Computed values

the first transition state in the aqueous cleavage of the Zr-N bond of ZrF3-NH2 (a cluster model of the oxidised surface of a nitride of Zr) by H2O2 (keeping its O-O bond) (3 further explicit waters, etchant at 1 mol/L, a path on which the metal first binds the new group; at this point: Zr-O forms) was studied in ωB97M-V/SMD//B3LYP-D4, where its Wiberg bond index (WBI) for the Zr-N bond to the departing group equals 0.33, its intrinsic atomic orbital partial charge on the central zirconium atom equals 1.84 e, its leaving N atom charge (IAO) equals -0.80 e and its WBI of the forming Zr–O bond equals 0.09.